Computed values

SiSe2 (silicon(IV) selenide) in P-4m2, #115, freestanding sheet, 3 layers thick | LDA+SOC | hole mass (harmonic mean over directions) 0.506 m_e
In8Se7S in R3m | r²SCAN+D3(BJ) | hole mass (harmonic mean over directions) 0.233 m_e | energy of mixing from InS and InSe in the R-3m structure 1.597 meV/atom
GaAl2Cd3As3Se3 in Cm, #8 | DFT (LDA) | hole mass (harmonic mean over directions) 0.127 m_e
stannite copper cadmium germanium sulfide | DFT (LDA) | hole mass (harmonic mean over directions) 0.212 m_e | median energy of the optical transitions 4.016 eV